Computed values

| Formula | Symmetry | Theory | Result |
|---|---|---|---|
| Zr-Ga compound ZrGa2 | Cmmm, orthorhombic | GGA-PBE | magnetization M 0.00 μB/atom |
| Cu2ZnTiS4 | P-42m | r²SCAN | ρ_calc 3.69 g/cc; decomposition energy (negative if stable) 34 meV/atom; cohesive energy 4.13 eV atom⁻¹ |
| chalcopyrite CdSiSb2 | - | r2SCAN+rVV10 | mean atomic volume 29.9 Å3/atom |
| LuCo2 | I41/amd | r²SCAN | magnetization μ_0M (r2SCAN) 0.61 T |